Calculations on a W atom (bonded to 5 Cl, and to 2 Si and 2 Ni of the surface) of intact adsorbed WCl5 on clean (010) face of orthorhombic NiSi (Pnma, shortest axis b) (adsorbed at a surface density of 0.89 × 10¹⁴ per cm²) with r²SCAN ΔSCF on r²SCAN+rVV10 geometries (remark: not checked against measurements; the thin slab distorts; the surface is metastable, as it has a lower form; at best metastable, as a reacted form is lower; about the mean of a spin-split line; less sure for a transition metal in a compound) yield a core-level W 4f7/2 binding-energy shift (relative to W bonded to 6 F in gaseous WF6, after adding the adsorbate-free surface's work function) of -9.06 eV, an initial-state part of the W 4f7/2 shift (relative to W bonded to 6 F in gaseous WF6, after adding the adsorbate-free surface's work function) of -4.77 eV and a final-state (screening) part of the W 4f7/2 shift (relative to W bonded to 6 F in gaseous WF6, after adding the adsorbate-free surface's work function) of -4.29 eV.